Computed values

Li2CuVS4 (P-42m) by r²SCAN → frequency shift per unit pressure of the highest Gamma-point phonon 11.67 cm⁻¹ per GPa, Grüneisen parameter γ of the highest Γ-point mode 0.41, pressure slope dν/dP of the highest-wavenumber Raman band 11.67 cm⁻¹ per GPa, min. mode Gruneisen parameter at Γ (wavenumbers over 50 cm⁻¹) -1.48, B (hydrostatic compression) 18 GPa, maximum zone-center phonon frequency without the nonanalytic correction 502 cm⁻¹
A15 Zr3Sn (Pm-3n) by r²SCAN → density 7.28 g/cm³, energy above the lowest-energy combination of other phases 24 meV/atom, E_coh 5.48 eV per atom, density of states at the Fermi level 1.00 per eV per atom